We ran r2SCAN with semicore states on an In atom (bonded to 6 O at 2.07 to 2.24 Å) in InGaZnO₄ in a low-density amorphous state at 5.24 g/cm³ (pristine, quenched model 1) (remark: such values missed their lab check, which had only other elements; a learned potential made the glass) and found that its ¹¹⁵In C_Q is 198 MHz.

We ran ωB97M-V//ωB97X-D3(BJ) on gaseous CoCp(CO)(PH3) (name: carbonyl(cyclopentadienyl)(phosphine)cobalt) and found that its proportion of Co 3d character in the vertically ionised molecular orbital is 64 %, its proportion of C 2p character in the vertically ionised molecular orbital is 21 %, its proportion of H 1s character in the vertically ionised molecular orbital is 5 % and its RMS radius of the vertically ionized orbital is 1.5 Å.